First-principles data

Q: What does TASK give for V_O near the interface of SiO2 on Si0.75Ge0.25(001), Si0.75Ge0.25 lattice-matched in plane to Si (0.3 Å into the Si0.75Ge0.25 from interface 1) (remark: one site in one model; shallow levels aren't counted)?
A: The defect charge q stable over the whole Si0.75Ge0.25 bandgap is 0.00 e.